DFT results

Task: estimate the DFT-LDA result for Ge5S4Se6 in P-3m1 (+1.2% biaxial strain in the (0001) plane).
Answer: volume 20 Å³/atom

Task: estimate the GGA-PBE result for GaAlSbBi in P3m1 (+1.5% biaxial strain in the (0001) plane, other dimensions held).
Answer: energy relative to the unstrained cell 4.279 meV/atom and mean in-plane stress, positive in tension 1.451 GPa

Q: What does GGA-PBE give for Ba2O6PbSn in P4/mmm (remark: doubtful: it includes the strain energy of another functional's geometry)?
A: The formation energy is -1.9 eV/atom.

Task: estimate the GGA-PBE result for AlCNi3 in Pm-3m (remark: doubtful).
Answer: elastic constant C11 367.3 GPa, elastic constant C12 110.3 GPa, Poisson's ratio (Hill average) 0.327 and longitudinal speed of sound in a polycrystal 6.692 km/s

Task: estimate the LAK result for ordered In0.8Ga0.2P in Imm2 ([001] axis strained uniaxially by -2.4%).
Answer: hole mass (harmonic mean over directions) 0.257 m_e

Task: estimate the DFT-LDA result for Mn2P2Sr in P-3m1 (remark: doubtful).
Answer: volume 17 Å³/atom

Task: estimate the GGA-PBEsol result for ZnNiCd2F8 in Immm.
Answer: net magnetic moment 0.2 μB/atom

Q: What does LAK give for RuIr2TaO8 in Cmm2?
A: The net magnetic moment is 0.1 μB/atom.